Compound & Symmetry & Case & Theory & Remark & Formation energy [eV] \\
\hline
Al$_{4}$GeO$_{10}$Ti & Amm2 & neutral Ti$_\text{Al}$ (site 2 of 2), 48-atom cell, from the pure elements & HSE & - & 0.4 \\
B$_{4}$P$_{3}$Sb & Amm2 & neutral Sb$_\text{i}$, 64-atom cell, from the pure elements & r²SCAN & doubtful: a label or description may not fit the structure that was computed & 7.1 \\
ordered InTe$_{0.5}$Se$_{0.5}$ & - & neutral v$_\text{In}$ (next to 1 In and 3 Te) in a sheet, 36-atom cell, from the pure elements & GGA-PBEsol & - & 2.0 \\
Hf3ZrNb2N6 & P-6m2 & neutral Nb-on-Hf antisite (site 2 of 2), 48-atom cell, from the pure elements & MS-PBEl & doubtful: it includes the strain energy of another functional's geometry & 1.3 \\
Ca$_{2}$GaIn$_{3}$Zn$_{4}$ & P$\bar{4}$m2 & neutral Ga$_\text{In}$ (5-fold site), 30-atom cell, from the pure elements & optPBE-vdW & doubtful: it includes the strain energy of another functional's geometry & -0.5 \\
Ag$_{4}$Ba$_{2}$BiSn$_{3}$ & P$\bar{4}$m2 & neutral Ba$_\text{Ag}$ (site 2 of 3), 30-atom cell, from the pure elements & GGA-PBEsol & doubtful & 1.0 \\
InGa3Al4As8 & C2 & neutral Al-on-Ga antisite (site 1 of 2), 32-atom cell, from the pure elements & GGA-PBEsol & - & -0.3 \\
Rb2Ti6O13 & C2/m & neutral O vacancy (site 3 of 7), 42-atom cell, from the pure elements & SOGGA & doubtful: it includes the strain energy of another functional's geometry & 5.8 \\
PRuSrZn & P4/nmm & neutral v$_\text{Ru}$, 32-atom cell, from the pure elements & r²SCAN & - & 2.0 \\
Pt$_{6}$Rh$_{2}$Ru & C2/m & neutral Ru$_\text{Rh}$, 36-atom cell, from the pure elements & HSE & doubtful: it includes the strain energy of another functional's geometry & 0.1 \\
In$_{2}$N$_{4}$ScY & P2/m & neutral v$_\text{In}$ (site 1 of 2), 32-atom cell, from the pure elements & r²SCAN & - & 5.7 \\
AlAuS$_{2}$ & R$\bar{3}$m & neutral v$_\text{S}$, 64-atom cell, from the pure elements & WC & doubtful: it includes the strain energy of another functional's geometry & 2.1 \\
SbSc$_{5}$Si$_{2}$ & Fmmm & neutral v$_\text{Sb}$, 32-atom cell, from the pure elements & LDA & doubtful: it includes the strain energy of another functional's geometry & 4.6 \\
N$_{7}$Nb$_{4}$Zr$_{3}$ & Cm & neutral v$_\text{Zr}$ (site 3 of 3), 42-atom cell, from the pure elements & PET-OMAD-S (machine-learned potential) & - & 2.0 \\
Pb$_{7}$S$_{2}$Se$_{5}$ & C2/m & neutral v$_\text{Se}$ (site 1 of 3), 42-atom cell, from the pure elements & PET-OMAD-S (machine-learned potential) & - & 2.1 \\
Mg$_{2}$Pd$_{9}$Ta & P4/mmm & neutral v$_\text{Pd}$ (site 2 of 4), 24-atom cell, from the pure elements & GGA-PBEsol & - & 1.4 \\